In segregated at the Σ7 (21$\bar{3}$0)[0001] symmetric tilt grain boundary in hcp Ru, one segregated atom for every 0.61 nm² of boundary by r2SCAN (remark: not checked against measurements; the host has moments that may be an artifact) -> surface segregation energy from a substitutional site in bulk Ru, solute left at its as-cleaved site (negative if bound) -2.47 eV